| Compound | Method | Remark | Result |
|---|---|---|---|
| Fm-3m BaO(100)/F-43m AlAs(110) stack | r²SCAN+rVV10 with HSE06 band edges | - | valence band offset ΔEv (positive if lower in the substrate) -1.36 eV; conduction band offset ΔEc (positive if lower in the substrate) -0.115 eV |
| Cmcm FeAl6(001)/C2221 Y3TaO7(110) contact | r²SCAN+rVV10 with HSE06 band edges | this method failed a lab check: a barrier's change between two metals on one substrate | Ec − EF at the interface 0.554 eV; EF − Ev at the interface 4.51 eV |
| ZnCdSe (Zn fraction 0.1875)/Zn0.4375Cd0.0625Mg0.5S0.5Se0.5 heterojunction grown on InP(001) | HSE06+SOC | - | conduction band offset ΔEc (positive if lower in the first layer) 0.910 eV; valence band offset ΔEv (positive if lower in the second layer) 0.583 eV; calculated band gap of the first layer 1.46 eV; calculated band gap of the second layer 2.95 eV |
| I4/mmm Ba2PbO4(001)/P63/mmc MoTe2(0001) stack | r²SCAN+rVV10 | - | interfacial work of separation 0.412 J m⁻²; smallest cross-interface atomic separation 3.54 angstrom; dipole potential step across the interface -0.780 eV |